First-principles data

With HSE06 on r2SCAN geometries, we obtain for a Zn atom (bonded to 4 O; 3.09 Å from the defect) at interstitial H (charge -1; as H on metal; nearest metals Ga at 1.6 Å, Zn at 2.0 Å, Zn at 2.4 Å, Ga at 3.1 Å and Zn at 3.1 Å) in amorphous InGaZnO4 (cooled at 3 K/ps) (remark: such values missed their lab check; a learned potential made the glass; usually not the lowest form at this charge) a ⁶⁷Zn NQCC (C_Q) of 23.1 MHz.
Calculations on the gas-phase reaction Ti(NMe2)3(acac) → Ti(NMe2)2(acac) + NMe2 (acac: acetylacetonato) with ωB97M(2)//PBE0-D3(BJ) (remark: not checked against measurements) yield a bond dissociation enthalpy at 298 K of 270.4 kJ mol⁻¹.
With PBEsol on r2SCAN+rVV10 geometries, we obtain for a free-standing (100) film of 8 cation layers cut from anatase (I41/amd) TiO2 (2×1 cell, with 4 H2O taken up on each face per 72 Å² cell) (remark: the same calculation in r2SCAN+rVV10 missed its lab check) a specific surface energy (mean of both faces, relative to the crystal and free H2O at 0 K) of -0.14 J m-2 and an energy of adsorption on the initially bare film, per H2O (negative when energetically favoured) of -0.933 eV.
Calculations on the reaction O-H* + Hf(NMe2)4 → O-Hf(NMe2)3* + HNMe2 (Hf(NMe2)4 = tetrakis(dimethylamido)hafnium) at a full inhibitor layer of trimethoxy(propyl)silane (bound by Si(nPr)(OMe)3 + H* → SiC5H13O2* + CH4O; 2.0 per nm²), less one molecule per cell, on amorphous WO3 surface bearing 4.1 OH groups per square nanometer, a model of the native oxide on W metal (1.46 nm² supercell, gas pressure 10 Pa) with transition-state theory on rev-vdW-DF2//r2SCAN+rVV10 (remark: not checked against measurements; from a constrained structure, not a true saddle; one patch of a glass that a learned potential made; with estimated vibrations) yield an activation energy of the reaction from the adsorbed state, from the local Arrhenius slope at 250 °C of 0.59 eV, a log10 of the first-order rate constant for reaction of the adsorbed species, in s⁻¹, at 250 °C of 4.3, a log k_b (base 10, backward reaction, s⁻¹) at 250 °C of 3.2 and a log10 of the reaction probability per impingement at T = 250 °C of -6.2.
With RPBE, we obtain for the Σ5 (310)[001] symmetric tilt GB in CsCl-type RuAl with Ti on Ru sites (segregant areal density 1.18 nm^-2) (remark: not checked against measurements) an E_seg at the most stable site vs. the same site type in bulk RuAl (negative if bound) of -1.42 eV.
With HSE06 on r2SCAN+rVV10 geometries, we obtain for a bilayer of WSSe (S-W-Se from the bottom) in AbA CaC stacking (anion positions in capital letters, lowest atomic plane first) (remark: not checked against measurements) a theoretical band gap of 1.39 eV.
Calculations on Mg-doped polar orthorhombic Hf0.5Zr0.5O2 (Pca2₁) with Mg on 3.12% of cation sites and charge-compensating vacancies on 1.56% of O sites ((001) film, -1% biaxial strain, Zr16Hf15MgO63 SQS cell, homogeneous polarization switching with polar and spacer layers interchanged) with HSE06 on r2SCAN+rVV10 geometries yield a theoretical band gap (at the transition state) of 5.53 eV.
With PBEsol, we obtain for W3 cluster adsorbed on clean GaN(10-10) (not reacted with the substrate) (remark: the same calculation in r2SCAN+rVV10 missed its lab check) an energy of the heaped or upright form less the flat-lying form of 0.95 eV.
With transition-state theory on optB88-vdW//r2SCAN+rVV10, we obtain for MoO2Cl2 adsorbed on a full inhibitor layer of butanethiol (bound by BuSH → C4H9S* + ½ H2; 6.1 per nm²) on Cu (111), bare (1.48 nm² surface unit cell) (remark: not checked against measurements; with estimated vibrations) a base-10 logarithm of the rate constant for desorption of the intact molecule in s⁻¹ at 250 °C of 11.6 and a base-10 logarithm of the rate constant for desorption of the intact molecule in s⁻¹ at 400 °C of 12.7.
With r2SCAN + Boltzmann transport with a constant mean free path, we obtain for TiP-type zirconium monoarsenide (r2SCAN-relaxed structure) (remark: this method missed its lab check) an ordinary low-field Hall coefficient R_H for B ∥ a at 295 K (negative for electrons) of -11.6 ×10⁻¹⁰ m³/C, an ordinary part of the weak-field Hall coefficient at 295 K for H//c (R_H < 0 if electron-like) of -6.01 ×10⁻¹⁰ m³/C and a directionally averaged low-field Hall coefficient R_0 at T = 295 K of -9.73 ×10⁻¹⁰ m³/C.
Calculations on the reaction of Al(CH3)2Cl with H2O2 to form Al(CH3)2(OOH) and HCl in the gas phase with collision-limit rate theory on PBE0-D3(BJ)//ωB97X-D3(BJ) (remark: the same calculation in ωB97M-V missed its lab check on rates; no saddle was found, and the real rate may be far lower) yield a decadic logarithm of an upper limit on the reaction rate constant in cm³ per molecule per second at 100 °C in the high-pressure limit of -14.0, a decadic logarithm of an upper limit on the reaction rate constant in cm³ per molecule per second at 200 °C in the high-pressure limit of -13.2, a decadic logarithm of an upper limit on the reaction rate constant in cm³ per molecule per second at 300 °C in the high-pressure limit of -12.7 and a decadic logarithm of an upper limit on the reaction rate constant in cm³ per molecule per second at 400 °C in the high-pressure limit of -12.3.
Calculations on a free pair of neutral beryllium and rhenium atoms (lowest electronic state found, relative to the separated-atom limit) with scalar-relativistic MP2 (remark: not checked against measurements) yield an E_int at R = 0.45 Å of 654.1 eV, an E_int at R = 0.5 Å of 476.8 eV and an E_int at R = 0.6 Å of 268.3 eV.
Calculations on a Si atom (in SiH3; bonded to 3 H, and to 2 Si and 2 Ti of the surface) of reacted Si2H6 (split into 2 × SiH3 (on Si and Ti)) on pristine C54 TiSi2(001) (surface coverage 0.64 nm⁻²) with r2SCAN ΔSCF on r2SCAN+rVV10 geometries (remark: its lab check passed, but had no case like this; the thin slab distorts; the surface is metastable, as it has a lower form; other products may be lower) yield a Si 2p3/2 core-level binding energy relative to E_F (calibrated against one experimental peak) of 100.17 eV, a Si 2p3/2 BE shift from the substrate signal of 1.19 eV, a ΔBE_initial(Si 2p3/2) vs. substrate peak of 0.78 eV and a relaxation contribution to the Si 2p3/2 chemical shift with respect to the substrate peak of 0.41 eV.
With transition-state theory on r2SCAN+rVV10, we obtain for the reaction O-H* + MoO2Br2 → O-MoO2Br* + HBr at a full inhibitor layer of acetylacetone (enol) (bound by Hacac + OH* → C5H7O2* + H2O; 3.6 per nm²), less one molecule per cell, on a-Al2O3 with a surface OH coverage of 7.2 per nm² (1.11 nm² supercell, gas pressure 10 Pa) (remark: not checked against measurements; an unconfirmed saddle; one patch of a glass that a learned potential made; the slab has a lower form; with estimated vibrations) a base-10 logarithm of the per-site net rate in s⁻¹ at 250 °C, assuming no competing reactions of 4.1, a base-10 logarithm of the per-site net rate in s⁻¹ at 400 °C, assuming no competing reactions of 3.7 and a base-10 logarithm of the per-site net rate in s⁻¹ at 550 °C, assuming no competing reactions of 3.1.
With binary-encounter-Bethe (BEB) theory on Hartree-Fock orbitals with an ωB97M-V threshold, we obtain for gaseous IrMeF3 (name: trifluoro(methyl)iridium) (remark: not checked against measurements; Hartree-Fock's electronic state may differ from DFT's; a ground state's spin is unsure) an electron-impact ionization rate constant (Maxwellian EEDF, T_e = 2 eV) of 4.3e-17 m³/s, an electron-impact ionization rate constant (Maxwellian EEDF, T_e = 3 eV) of 5.5e-16 m³/s, an electron-impact ionization rate constant (Maxwellian EEDF, T_e = 5 eV) of 5.6e-15 m³/s and an electron-impact ionization rate constant (Maxwellian EEDF, T_e = 10 eV) of 4.2e-14 m³/s.
Calculations on the aqueous ligand substitution [MoF5(OH)]⁻ + HF → [MoF6]⁻ + H2O with ωB97M-V/C-PCM//B3LYP-D4 with no outer waters (remark: not checked against measurements, and ωB97M-V/SMD's mean absolute error on binding constants is 8.1 log units) yield a log K_eq at 25 °C of 3.2.
Calculations on the aqueous conversion of [YF4(OH)(H2O)2]²⁻ (pentagonal bipyramidal, singlet) to [YF4(OH)]²⁻ (trigonal bipyramidal, singlet) (balanced with H2O(l)) with r2SCAN-D4/SMD//B3LYP-D4 with no outer waters (remark: not checked against measurements) yield a change in standard Gibbs free energy at 25 °C of -7.0 kJ mol⁻¹.
Calculations on an O atom (bonded to 2 In and 2 Ga; 3.91 Å from the defect) at an O vacancy holding one H (charge -1; as H on metal; the missing O was bonded to 1 In, 1 Ga and 1 Zn; nearest metals Zn at 1.5 Å, Ga at 1.6 Å, In at 2.4 Å, Ga at 3.1 Å and Zn at 3.3 Å) in amorphous In-Ga-Zn oxide (In:Ga:Zn = 1:3:2) with LAK on r2SCAN geometries (remark: such values missed their lab check; a learned potential made the glass; the structure isn't a minimum in HSE06; metals trap two of the electrons, and in HSE06 such forms are almost never as stable as charge +1) yield a C_Q(¹⁷O) of 3.50 MHz.
With TASK, we obtain for H interstitial near the interface of SiO2 and Si0.75Ge0.25(110) strained to Si (0.6 Å into the Si0.75Ge0.25 from interface 2, bonded to 1 O at charge +1, bonded to 1 Si at charge -1) (remark: one site in one model; its depth differs with its charge; the same calculation in HSE06 missed its lab check) an E_t − E_v (+1/-1), Si0.75Ge0.25 of 0.21 eV.
With r2SCAN+rVV10//rev-vdW-DF2, we obtain for CH3O adsorbed on Rh(111) already carrying 6.0 Cl adatoms per square nanometre (1.01 nm² surface supercell) (remark: the same calculation in rev-vdW-DF2 missed its lab check on clean surfaces; the slab's lower magnetic state isn't used) an E_form (ref. CH4(g), H2O(g), H2(g)) of 1.26 eV and a coverage-induced change in adsorption energy from the clean surface (positive if weaker) of 0.46 eV.
With r2SCAN with semicore states, we obtain for a Zn atom (bonded to 4 O at 1.91 to 2.03 Å) in amorphous In-Ga-Zn oxide (In:Ga:Zn = 2:1:3) (defect-free, quenched sample 1) (remark: such values missed their lab check; a learned potential made the glass) a ⁶⁷Zn NQCC (C_Q) of 24.7 MHz.
Calculations on the Fd-3m silicon host with tellurium impurities at 3.12% occupancy of the Si site (1.5×10²¹ cm⁻³) (neutral dopants in a periodic supercell, undoped r2SCAN lattice parameters, without SOC) with LAK on r2SCAN geometries (remark: not checked against measurements) yield a Fermi level position above the CBM (pristine host, same electron density, compensating jellium) of 0.508 eV.
With r2SCAN ΔSCF on r2SCAN+rVV10 geometries, we obtain for a Hf atom (in Cl3Hf; bonded to 3 Cl, and to 2 O of the surface) of the adsorbed product of the step O-H* + HfCl4 → O-HfCl3* + HCl on AlN(10-10) surface with every topmost Al capped by one OH and every topmost N by one H (surface coverage 1.08 nm⁻²) (remark: not checked against measurements; the surface is metastable, as it has a lower form; the product may have lower forms; less sure for a transition metal in a compound) a Hf 4f7/2 chemical shift referenced to the hafnium atom bonded to 4 Cl in the free HfCl4 molecule of -2.55 eV, an initial-state component of the Hf 4f7/2 binding energy shift with respect to Hf coordinated by 4 Cl atoms in gaseous HfCl4 of -1.66 eV and a core-hole screening part of the Hf 4f7/2 CLS relative to Hf coordinated to 4 Cl in an isolated HfCl4 molecule of -0.89 eV.
Calculations on an In atom (neighbours O at 2.12, 2.14, 2.23 and 2.36 Å; H at 2.03 Å; nearest metal Ga at 2.90 Å; 1.84 Å from the defect) at an O vacancy holding one H (charge 0; as H on metal; the missing O was bonded to 1 In and 2 Ga; nearest metals In at 1.8 Å, Ga at 1.9 Å, Ga at 2.4 Å, Zn at 2.8 Å and In at 3.0 Å) in non-crystalline In–Ga–Zn oxide with [In]:[Ga]:[Zn] = 2:3:1 with HSE06 on r2SCAN geometries (remark: not checked against measurements; a learned potential made the glass; this method's Ga and In couplings were 30 to 70% too small in two measured radicals; the isotropic part lacks core polarization; this form is never the stable one in HSE06) yield an isotropic hyperfine constant A_iso of ¹¹⁵In of 1145 MHz, a ¹¹⁵In hyperfine interaction along the principal axis of weakest coupling of 1096 MHz, a principal value of A(¹¹⁵In) with the second-largest magnitude of 1108 MHz and an A_max(¹¹⁵In) (hyperfine principal value of largest magnitude) of 1231 MHz.
With r2SCAN+rVV10, we obtain for monoclinic P21/c ZrO2 doped with 6.25% Ge on the cation sites (coherent with the (001) plane of the polar phase at -1% biaxial strain, in its own most stable orientation, one SQS supercell (Zr30Ge2O64)) an average Born effective charge of Ge of 4.49 e, an average Born effective charge of Zr of 5.29 e and an average Born effective charge of O of -2.62 e.
With r²SCAN, we obtain for an O atom (bonded to 4 In; 3.28 Å from the defect) at interstitial H (charge -1; as a hydroxyl; nearest metals In at 2.5 Å, In at 2.5 Å, In at 2.6 Å, In at 2.8 Å and In at 2.8 Å) in In2O3 in the amorphous phase (remark: not checked against measurements; a learned potential made the glass; it may ionize in a larger cell; metals trap two of the electrons, and in HSE06 such forms are almost never as stable as charge +1; includes a lasting rearrangement of the glass; without the cell's charged background, about 0.2 eV higher per unit of positive charge; with the core hole its sign may differ) an O 1s binding energy shift in the initial-state approximation, relative to the O mean in the pristine film of 0.02 eV and an initial-state chemical shift of the O 1s XPS binding energy from the same atom's defect-free value of 0.01 eV.
Calculations on heavily bismuth-doped Si3Ge (P-4m2) with 12.5% germanium-site substitution (1.5×10²¹ cm⁻³) (ordered alloy, periodic dopants in charge state q = 0, undoped lattice parameters from r2SCAN, w/o SOC) with LAK on r2SCAN geometries (remark: not checked against measurements) yield an electron Fermi energy (E_F − E_c) from the unperturbed host band structure at the same carrier concentration of 0.499 eV and a N(E_F) of the undoped host with rigid bands filled to the same electron concentration of 7.3e+21 per eV per cm³.
Calculations on dissociative electron ionisation of an isolated LuOF molecule giving neutral LuF, O⁺ and 2 outgoing electrons with PBE0-D3(BJ)//ωB97X-D3(BJ) (remark: not checked against measurements) yield a thermodynamic threshold (T = 0 K) of 18.92 eV.
Calculations on an O atom (neighbours Ga at 1.85 Å (which has 3 O), Ga at 1.86 Å (4 O), Ga at 1.94 Å (4 O); 1.86 Å from the defect) at an O vacancy (charge +1; the missing O was bonded to 3 Ga; nearest metals Ga at 1.6 Å, Ga at 1.9 Å, Ga at 2.4 Å, Zn at 3.5 Å and Zn at 3.7 Å) in amorphous GaZnO_x (Ga/Zn = 1/2) with HSE06 on r2SCAN geometries (remark: not checked against measurements; a learned potential made the glass; this form is never the stable one in HSE06) yield an isotropic ¹⁷O hyperfine constant a_iso of -76.0 MHz, a ¹⁷O hyperfine coupling A_xx (smallest-magnitude principal value) of -63.0 MHz, a ¹⁷O hyperfine principal value (intermediate in magnitude) of -63.0 MHz and an oxygen-17 principal hyperfine parameter A of largest magnitude of -102 MHz.
Calculations on the reaction O-H* + Ta(NMe2)5 → O-Ta(NMe2)4* + HNMe2 (first ligand exchange) on OH-terminated amorphous Ta2O5 (4.7 OH/nm²) (surface cell area 1.27 nm²) with ωB97M-V//r2SCAN+rVV10 (remark: not checked against measurements; one patch of a glass that a learned potential made) yield a pre-reaction adsorption energy, negative when bound of -1.30 eV, an energy of reaction between isolated reactants and isolated products of -1.81 eV, an overall reaction energy at the best site found, separated reactants to separated products of -2.06 eV, an energy of the adsorbed products relative to the separated reactants, before desorption of -2.86 eV and a desorption energy of the gaseous product of 1.05 eV.
Calculations on lanthanum and tantalum co-doped tetragonal-phase ZrO2 (P42/nmc), at 6.25% and 6.25% of cation sites, respectively (coherent with the (001) plane of the polar phase at -2% biaxial strain, in its own most stable orientation, one SQS supercell (Zr28La2Ta2O64)) with PBEsol (remark: not checked against measurements) yield an ε_∞ (mean) of 5.57.
With B3LYP-D4/C-PCM, we obtain for aqueous-phase scission of the indium–phosphorus bond in In(OH)2(H2O)-PH2 (a molecular model for InP) by the HF2⁻ ion (1 M etchant, 3 more waters treated explicitly, bond from the metal to the incoming group forms first) (remark: this method missed its lab check; the metal has fewer neighbors than in many solids, so may react far more easily than its film; the metal may hold too few waters; ωB97M-V's barriers on metals are below measured ones) a G(top) − G(bottom) at 25 °C for the two points that set the ωB97M-V barrier of 73.1 kJ mol⁻¹.